{"formula": "gas-phase dissociative ionization e⁻ + InH2(iPr) → InH2 + iPr⁺ + 2 e⁻", "xc": "ωB97M-V//ωB97X-D3(BJ)", "remark": "not checked against measurements", "0 K thermochemical threshold energy [eV]": 9.54}
{"formula": "bare W(110)", "case": "reaction [C4H7O]* + Ru(tmm)(CO)3 → [C4H7O]Ru(tmm)(CO)2* + CO (Ru(tmm)(CO)3 = tricarbonyl(trimethylenemethane)ruthenium) at a full inhibitor layer of butanal (bound by butanal → C4H7O* + ½ H2; 4.0 per nm²), less one molecule per cell,, 1.48 nm² cell", "xc": "rev-vdW-DF2//r2SCAN+rVV10", "remark": "not checked against measurements", "reaction energy from the separated reactants to the adsorbed products [eV]": -0.41, "reaction energy between isolated reactants and isolated products [eV]": 0.88}
{"formula": "Al(CH2CHCH2)(CH3)2 on the Al/Ni-terminated (110) surface of NiAl", "xc": "rev-vdW-DF2", "remark": "this method missed its lab check on binding energies", "adsorption free energy in the harmonic approximation at 200 °C and 10 Pa [eV]": 0.06, "adsorption free energy in the harmonic approximation at 300 °C and 10 Pa [eV]": 0.35, "adsorption free energy in the harmonic approximation at 400 °C and 10 Pa [eV]": 0.64}
{"formula": "aminated monoclinic HfO2(001), with 3.8 bridging NH2 and 3.8 bridging OH per nm², after replacing 2.8 NH2 per nm² by Br", "case": "1.05 nm² cell", "xc": "r2SCAN+rVV10", "remark": "the starting surface has a lower form", "mean Bader charge per added bromine atom bonded to 1 Hf [e]": -0.68, "d_Br-Hf (avg.), added Br bound to 1 Hf [angstrom]": 2.644}
{"formula": "Mo2N", "sg": "I41/amd", "xc": "LAK", "remark": "not checked against measurements; the lattice has imaginary phonons at 295 K in one or more functionals", "ρλ along the a axis at constant λ [×10⁻¹⁶ Ω m²]": 8.05, "ρλ along the c axis at constant λ [×10⁻¹⁶ Ω m²]": 8.90, "(ρ₀λ)_avg, average over transport directions, constant mean free path [×10⁻¹⁶ Ω m²]": 8.31}
{"formula": "clean amorphous InGaZnO4 surface", "case": "C atom (bonded to 2 H, C and S) of intact adsorbed EtSH, coverage 0.86 per nm²", "xc": "HSE06 ΔSCF on r2SCAN+rVV10 geometries", "remark": "not checked against measurements; one small patch, and a learned potential made the glass; at best metastable, as a reacted form is lower", "core-level C 1s binding-energy shift (relative to C bonded to 2 H, C and S in gaseous EtSH) [eV]": -0.14}
{"formula": "1T-SnS2 monolayer, free-standing, with adjacent upper-face and lower-face S vacancies at minimum separation and one Na atom", "case": "at the transition state for passing through", "xc": "r2SCAN+rVV10", "distance from the sheet's mid-plane [angstrom]": 2.20, "atoms-in-molecules (AIM) charge on Na [e]": 0.88, "Hirshfeld atomic spin moment, Na [μ_B]": 0.07, "net spin magnetization [μ_B]": 1, "nearest-neighbour Na–S distance [angstrom]": 2.78, "nearest-neighbour Na–Sn distance [angstrom]": 3.19}
{"formula": "amorphous In-Ga-Zn oxide (In:Ga:Zn = 3:2:1)", "case": "O atom (bonded to 3 Ga; 3.71 Å from the defect) at an O vacancy (charge +2; the missing O was bonded to 4 In; nearest metals In at 2.4 Å, In at 2.6 Å, In at 2.6 Å, In at 2.7 Å and Ga at 3.8 Å)", "xc": "LAK on r2SCAN geometries", "remark": "such values missed their lab check; a learned potential made the glass", "electric quadrupole coupling constant C_Q of the O-17 nucleus [MHz]": 5.32}
{"formula": "Cu2O(100) slab with 5.6 bridge-bonded OH per nm² (native Cu oxide model)", "case": "reaction O-H* + MoCl5 → O-MoCl4* + HCl at a full inhibitor layer of aniline (bound by aniline + OH* → C6H6N* + H2O; 4.2 per nm²), 1.43 nm² cell, gas at 10 Pa", "xc": "transition-state theory on rev-vdW-DF2//r2SCAN+rVV10", "remark": "not checked against measurements; the adsorbed precursor is ionized, so this holds only at about one per cell; with estimated vibrations", "log10 of the first-order rate constant for reaction of the adsorbed species, in s⁻¹, at 400 °C": -3.9}
{"formula": "Cu atom inserted into amorphous ZrSiO4", "case": "charge +1, mean over cells", "xc": "r2SCAN", "remark": "a learned potential made the glass", "Q_Bader(Cu) at the initial minimum of the migration path [e]": 0.73, "total spin magnetic moment at the initial NEB endpoint [μ_B]": 0, "d_min(Cu–X), X = any atom, migration initial state [angstrom]": 1.85, "strain energy of the glass in the initial state of migration [eV]": 0.65}
{"formula": "reaction Ru(C2H5)Cp(CO)2* → Ru(CH3CH)Cp(CO)2* + H* on Ru(0001) precovered with 10.1 H per nm²", "case": "1.59 nm² cell", "xc": "RPBE//rev-vdW-DF2", "remark": "the search may have missed a lower arrangement of the layer; further bonds break past the saddle", "energy barrier for the surface reaction from the adsorbed initial state [eV]": 0.54, "apparent activation energy relative to the gas-phase reactant [eV]": 0.57, "coverage-induced shift of the transition-state energy from its clean-surface value, both relative to the gas phase [eV]": 0.45}
{"formula": "atomic N adsorbed on bare Ge(100), with buckled dimers (p(2×2))", "case": "coverage 0.78 per nm²", "xc": "r2SCAN+rVV10", "remark": "the gap nearly closes, so it's sensitive to the cell and method; a bond of the surface opens", "shortest N_ads–Ge_surf bond distance [angstrom]": 1.81}
{"formula": "boron-doped amorphous silica (4 B per 15 Si, Si30B8O72 supercell)", "case": "reaction B-O + NH3 → B-NH2 + H-O of one molecule with one B-O bond, at one 1.37 Å bond picked for a low product, with the attacked B bonded to 3 O, and the leaving O to 2 B at an angle of 130° to the bond, at the transition state", "xc": "r2SCAN+rVV10", "remark": "the glass is a bond-switching model", "imaginary frequency (rest of the glass fixed) [cm-1]": 623, "leaving-group distance d(B–O_lg) at the attacked B [angstrom]": 2.17, "distance of the molecule's nitrogen atom from the attacked boron atom [angstrom]": 1.54, "interatomic distance between the reacting molecule's N and the migrating H [angstrom]": 1.15, "distance d(O–H) between the leaving and transferred atoms [angstrom]": 1.38}
{"formula": "bcc Mo(100) roughened by a half-monolayer strip of its own atoms between two straight steps", "case": "steps about 12.6 Å apart, 79 Å² surface cell", "xc": "PBEsol + Boltzmann transport", "remark": "the same calculation in r2SCAN missed its lab check; the bare face reconstructs in a wider cell", "complement of the specularity parameter, 1 - p (0 for specular scattering)": 0.778, "resistivity increase due to surface scattering times film thickness, per surface, for thick films, averaged over the direction of current flow [μΩ cm nm]": 9.53, "Δρ∥·t per surface in the large-thickness limit (current parallel to the steps, along [001]) [μΩ cm nm]": 9.32, "thickness times the resistivity added by one surface of a thick film, for current crossing the steps along [010] [μΩ cm nm]": 9.74}
{"formula": "isolated slab with 8 metal-atom layers built from bulk P21/c Hf0.5Zr0.5O2 in the (110) orientation", "case": "Hf and Zr in alternate planes, with 3 H2O taken up on each face per 38 Å² cell", "xc": "r2SCAN+rVV10", "remark": "not checked against measurements; sensitive to the arrangement of H", "average bond distance in metal layer 7 counting from the face with the higher vacuum energy [angstrom]": 2.136, "average bond distance in metal layer 8 counting from the face with the higher vacuum energy [angstrom]": 2.131}
{"formula": "Si(111) with each topmost Si atom capped by a single H", "case": "band of the bend of SiH bonded to three Si (18 modes per cell), 1.2 nm² cell", "xc": "PBEsol", "remark": "not checked against measurements; rough, from few k-points", "in-plane infrared intensity Ix + Iy per cell [km/mol]": 5600}
{"formula": "substitutional N on the O site in amorphous Ga-Zn-O (Ga:Zn = 1:2)", "case": "charge +1, as N bonded to an O, with O bonded to Zn at 1.94 Å, Zn at 1.97 Å, and N bonded to Ga at 1.90 Å, Ga at 1.92 Å", "xc": "r2SCAN", "remark": "a learned potential made the glass", "d(O–N) [angstrom]": 1.544, "wavenumber of the highest harmonic normal mode of the defect in a frozen host [cm-1]": 767, "q_Bader of that O [e]": -0.88, "q_Bader of that N [e]": -0.92}
{"formula": "system of two uncharged Pd atoms in free space", "case": "lowest electronic state found", "xc": "scalar-relativistic r2SCAN", "HOMO level at 0.35 Å separation [eV]": -5.15, "HOMO level at 0.4 Å separation [eV]": -5.11, "HOMO level at 0.45 Å separation [eV]": -4.68, "HOMO level at 0.5 Å separation [eV]": -5.45, "HOMO level at 0.6 Å separation [eV]": -5.50, "HOMO level at 0.7 Å separation [eV]": -4.95}
{"formula": "gaseous GeS2", "case": "name: germanium disulfide", "xc": "ωB97M-V//ωB97X-D3(BJ)", "S 3p component of the MO hosting the attached electron after geometry relaxation of the anion [%]": 56, "Ge 4p component of the MO hosting the attached electron after geometry relaxation of the anion [%]": 21, "Ge 4s component of the MO hosting the attached electron after geometry relaxation of the anion [%]": 17, "portion of the geometry-optimised anion's extra-electron orbital falling outside the shells occupied in the free atoms [%]": 6, "r.m.s. radius of the attached electron's orbital in the geometry-optimised anion [angstrom]": 2.2}
{"formula": "tetragonal (P42/nmc) ZrO2 with Gd on 12.5% of the cation sites and Nb on 12.5% of the cation sites", "case": "stress-free, one quasi-random Zr24Gd4Nb4O64 cell", "xc": "HSE06 on r2SCAN+rVV10 geometries", "remark": "the same calculation in r2SCAN+rVV10 missed its lab check", "energy relative to the polar orthorhombic Pca2_1 phase [meV per formula unit]": -30.5}
{"formula": "a regular Al-O bond near the interface of amorphous Al2O3 on amorphous InGaZn4O7", "case": "2.9 Å into the amorphous Al2O3 from interface 1, total charge 0, reaction: Al-O + H2O → Al-OH + H-O", "xc": "r2SCAN+rVV10", "remark": "one path at one site in one model; the bonds that change differ from those named; more than one step, with one saddle converged; not checked against measurements", "forward barrier height [eV]": 1.20, "Ea,rev [eV]": 0.76}
{"formula": "gas-phase dissociative ionization e⁻ + Ni(OH)(acac) → Ni(acac) + OH⁺ + 2 e⁻", "case": "acac: acetylacetonato", "xc": "ωB97M-V//ωB97X-D3(BJ)", "remark": "not checked against measurements", "0 K thermochemical threshold energy [eV]": 16.51}
{"formula": "zircon-type hafnium silicate", "case": "substitutional Ti impurity at the Hf site (TiHf), in its lowest form at each charge", "xc": "DD-r2SCAN", "remark": "not checked against measurements", "(1-/2-) thermodynamic transition level above the valence band edge [eV]": 7.10, "linear pressure coefficient of ε(-1/-2) − E_VBM [meV/GPa]": 46, "pressure dependence of the (-1/-2) level depth below EC, d(EC − ET)/dP [meV/GPa]": -21}
{"formula": "Cl-Si(100) (2×1, singly terminated dimer atoms) relative to a-HfO2 at a surface OH coverage of 6.7 nm⁻²", "case": "initial uptake of MoO2Cl2 after the inhibitor butanethiol (100 Pa; a full layer wherever it stays), precursor at 10 Pa", "xc": "transition-state theory on r2SCAN+rVV10 (no better than guessing on published processes)", "remark": "this method missed its lab check on sticking probabilities; first steps on ideal surfaces, not a film's selectivity; one patch of a glass that a learned potential made; the limits are for a further step that takes 1 s or no time; this approach missed its lab check on selectivity", "lower-bound log10 uptake selectivity (rate on Cl-terminated Si over rate on HfO2) at 250 °C": -14.1, "upper limit on the base-10 logarithm of the ratio of precursor uptake rates on chlorine-passivated silicon versus HfO2 at 250 °C": -4.0}